At the B2GP-PLYP-D3(BJ)//ωB97X-D3(BJ) level, the gas-phase dissociation SiEtCl3 → SiCl3 + C2H5 (remark: not checked against measurements) shows a D_0 of 3.80 eV. According to HSE06 hybrid DFT, a Si dangling bond (backed by one Ge, one O and one Si) with Sb in place of the Si near the interface of HfO2/SiO2 on Si0.75Ge0.25(001) strained to Si (0.6 Å into the Si0.75Ge0.25 from interface 1, the upper (001) face of Si0.75Ge0.25 against SiO2) (remark: one site in one model; this method missed its lab check) has an isotropic Sb-121 hyperfine coupling constant of the atom with the largest spin density, charge state -1 of 34.2 MHz. According to ωB97M-V//r2SCAN+rVV10, the etch step *Hf + *OH + HF(g) → *Hf-F + H2O(g) (HF turning OH into H2O) on aminated monoclinic HfO2(001), with 3.8 bridging NH2 and 3.8 bridging OH per nm² (1.06 nm² cell) (remark: not checked against measurements; other bonds change too; the surface is metastable, as it has a lower form) has a transition-state energy relative to the adsorbed products of 0.42 eV and an overall barrier including desorption (largest rise from any state to a later one) of 0.37 eV. At the ωB97M-V//r2SCAN+rVV10 level, clean In0.5Ga0.5As(110) with adsorbed OH (intact molecule, surface coverage 0.69 nm^-2) (remark: the same calculation in r2SCAN+rVV10 missed its lab check; the alloy is an ordered stand-in) shows an Ead (negative values indicate attraction to the surface) of -2.54 eV. According to optB88-vdW on rev-vdW-DF2 geometries, an ordered monolayer of the thiol C8H18S (R-SH → RS* + ½ H2, R = octyl) on bare Cu(100) (3.94 molecules per nm², 1 per cell) (remark: not checked against measurements; noisy by about 0.05 eV) has a substrate work function before coating of 4.82 eV. At the B2GP-PLYP-D3(BJ)//ωB97X-D3(BJ) level, gaseous TiMeCl⁻ (doublet, anion of: chloro(methyl)titanium) (remark: a ground state's spin is unsure; spin-contaminated) shows an electronic spin-state splitting E_quartet − E_doublet of 0.04 eV. According to r2SCAN on HSE06 geometries, a magnesium–vacancy defect pair (MgSi–VC) in 4H-silicon carbide (4H polytype, charge +1, spin 1/2, on the hexagonal site of Si and the quasi-cubic site of C, about C1 symmetry, nucleus: C with 4 Si at 1.88 to 1.89 Å, 2.91 Å from the atom with the most spin, the 2nd highest in isotropic coupling's size of 3 such) has a Voronoi atomic spin population ρ of 0.046 electrons. According to r2SCAN meta-GGA, mode I cleavage on (110) in tetragonal titanium trialuminide (space group I4/mmm, #139) (D0₂₂ phase) (remark: this method missed its lab check; may depend on the slab's thickness; r2SCAN probably overstates the clean faces' magnetism; leaves out plastic flow and lattice trapping) has a minimum Griffith mode-I fracture toughness over crack-front directions of 0.87 MPa m^0.5 and a maximum Griffith mode-I fracture toughness over crack-front directions of 0.95 MPa m^0.5. According to RPBE//r2SCAN+rVV10, the etch reaction Rh(s) + 3 HCOOH(g) → Rh(HCOO)3(g) + 1.5 H2(g) of solid Rh (space group Fm-3m) (remark: only r2SCAN+rVV10 has a lab check's verdict) has an overall reaction energy per atom removed of 2.37 eV. At the r2SCAN+rVV10 level, the etch step (*Si)2(*SiH)SiH + F2(g) → (*Si)2SiHF + *SiHF (F2 breaking the Si-Si dimer bond; doped with P; P in place of a subsurface Si, two bonds from the site) on Si(100)-(2×1), with one H on each dimer atom (1.18 nm² cell) shows a ZPE correction to the reaction energy (separated reactants → product) of 0.09 eV. At the ωB97M-V//ωB97X-D3(BJ) level, the gas-phase reaction Hf(CH3O)(MeCp)2(CH3) + Si(NH2)4 → Hf(NHSi(NH2)3)(CH3O)(MeCp)2 + CH4 (second reactant: a molecular model of an amino group; surface modeled: silicon nitride) (remark: not checked against measurements) shows an enthalpy of the singlet transition state relative to the separated reactants at 298 K of 74.5 kJ mol⁻¹. According to r2SCAN+rVV10, MoCl5 adsorbed on a full inhibitor layer of (tert-butyl)(dimethylamino)dimethylsilane (bound by SiMe2(tBu)(NMe2) + H* → SiC6H15* + C2H7N; 2.1 per nm²) on a-SiO2 (4.1 OH/nm²) (1.45 nm² supercell) (remark: one patch of a glass that a learned potential made; the slab has a lower form) has a shortest Cl–H distance between the molecule and an inhibitor (Cl in the molecule, H in the inhibitor) of 2.81 Å, a height of the precursor's Mo relative to the undisturbed layer's topmost non-H atom of 0.0 Å and a net Bader charge on the adsorbed molecule of -0.04 e.